According to PBEsol, ordered Sn0.4Ge0.2Si0.4(110) surface (C2/m) (8.2 Å film, hydrogen-capped) has a computed band gap of 1.35 eV. At the DD-RSH-CAM level, Rb2KVOF5 (I4mm) (remark: doubtful) shows a computed largest spacing between adjacent energy levels near the Fermi level of 9.287 eV. According to LDA, TaW2 (P21/m) has an average DOS within approximately ±0.4 eV of the Fermi level of 0.429 states/eV per atom. According to HSE06, WC-type ZrSe(11-20) surface (15.9 Å film) has an ionization potential (IP) of 3.45 eV.